Computed values

With B3LYP-D4/C-PCM, we obtain for the fourth transition state in the aqueous cleavage of the Si-O bond of Si(OH)F2-OH by water (helped by H3PO4) (3 further explicit waters, etchant at 1 mol/L, associative path; at this point: Si-O breaks) a Si–O(leaving group) distance of 2.785 Å and a modulus of the imaginary frequency ωi of 80 cm-1.